First-principles data

When TiMoBC [Cmcm] is calculated with DFT-r2SCAN, the density is 6.67 g/cm³, the energy above competing phases is -16 meV/atom, the cohesive energy is 6.80 eV/atom and the states at Fermi level is 0.29 per eV per atom. We ran DFT-r2SCAN on triclinic Mg5Zn3WSi3O17 [P1] and found that its density is 4.46 g/cm³, its energy above competing phases is 103 meV/atom and its cohesive energy is 5.46 eV/atom. We ran DFT-r2SCAN on rhombohedral ScGa(BO3)2 [R-3] and found that its density is 4.15 g/cm³, its energy above competing phases is -1 meV/atom and its cohesive energy is 6.41 eV/atom. We ran DFT (LDA) on tetragonal TiAl2Ge [I-4m2] and found that its density is 4.90 g/cm³, its energy above competing phases is 11 meV/atom and its states at Fermi level is 0.28 per eV per atom. When monoclinic LaCu16Zn8Ge7S31Cl [Cm] is calculated with B3LYP, the density is 4.10 g/cm³. We ran DFT-r2SCAN on monoclinic ordered Sc0.125Ga0.875N [Cm] and found that its density is 5.70 g/cm³, its energy above competing phases is 71 meV/atom and its cohesive energy is 4.66 eV/atom. When tetragonal Cu3NbO4 [I-42m] is calculated with DFT-r2SCAN, the density is 5.84 g/cm³, the energy above competing phases is 203 meV/atom and the cohesive energy is 5.02 eV/atom. We ran r2SCAN+rVV10 on Ca7Si2As2 [Fd-3m] and found that its density is 2.35 g/cm³, its energy above competing phases is 86 meV/atom and its cohesive energy is 3.70 eV/atom.